First-principles data

compound, space group, functional, compression modulus [GPa]
Pt2NiBa2, P-3m1, HSE06 hybrid DFT, 27
Hg2Mg2Se3Te, P3m1, DFT (PBEsol), 45